DFT results

isolated slab of 12 cation layers cleaved from bulk α-Al2O3 (corundum, R-3c) along the (10-10) plane, nitrogen incorporated at both surfaces, 2 × (2 N replacing 3 O) per side in each 62 Å² surface cell, axes of the 4.8 × 4.8 × 13.0 Å cell
functional: r2SCAN+rVV10
remark: not checked against measurements
surface stress component parallel to the 4.75 Å lattice vector (positive = tensile): -1.60 N/m
surface stress perpendicular to the 4.75 Å cell edge (tensile positive): 0.55 N/m
magnitude of the surface shear stress along the 4.75 Å cell edge: 0.00 N/m